{"formula": "InCe₃Tl₄Se₈", "sg": "R3̄m", "xc": "r2SCAN+rVV10", "mean Bader charge (Tl) [e]": 0.55, "mean Bader charge (Ce) [e]": 1.80, "mean Bader charge (In) [e]": 1.20, "mean Bader charge (Se) [e]": -1.10}
{"formula": "IrW₅Ta₆", "sg": "Immm", "xc": "r²SCAN", "mean Bader charge (Ta) [e]": 0.86, "mean Bader charge (W) [e]": -0.67, "mean Bader charge (Ir) [e]": -1.83}
{"formula": "GdLiFr₂Br₆", "sg": "Fm3̄m", "xc": "r2SCAN+rVV10", "mean Bader charge (Fr) [e]": 0.86, "mean Bader charge (Li) [e]": 0.92, "mean Bader charge (Gd) [e]": 1.99, "mean Bader charge (Br) [e]": -0.77}
{"formula": "GaMg₂LaN", "sg": "Cmcm", "xc": "r²SCAN", "mean Bader charge (La) [e]": 1.67, "mean Bader charge (Mg) [e]": 1.53, "mean Bader charge (Ga) [e]": -2.63, "mean Bader charge (N) [e]": -2.11}
{"formula": "PuYPbO₆", "sg": "P3̄1c", "xc": "r2SCAN+U", "mean Bader charge (Pb) [e]": 1.53, "mean Bader charge (Y) [e]": 2.24, "mean Bader charge (Pu) [e]": 2.73, "mean Bader charge (O) [e]": -1.08}
{"formula": "MgFe₄P₄O₁₆", "sg": "P1", "xc": "r2SCAN+U", "mean Bader charge (Mg) [e]": 1.77, "mean Bader charge (Fe) [e]": 1.74, "mean Bader charge (P) [e]": 3.89, "mean Bader charge (O) [e]": -1.52}
{"formula": "V₂MnRb₂O₇", "sg": "P4₂/mnm", "xc": "r2SCAN+U", "mean Bader charge (Rb) [e]": 0.89, "mean Bader charge (Mn) [e]": 1.56, "mean Bader charge (V) [e]": 2.26, "mean Bader charge (O) [e]": -1.12}
{"formula": "BaPt2Sb2", "sg": "P4/nmm", "xc": "r²SCAN", "mean Bader charge (Ba) [e]": 1.31, "mean Bader charge (Pt) [e]": -0.97, "mean Bader charge (Sb) [e]": 0.32}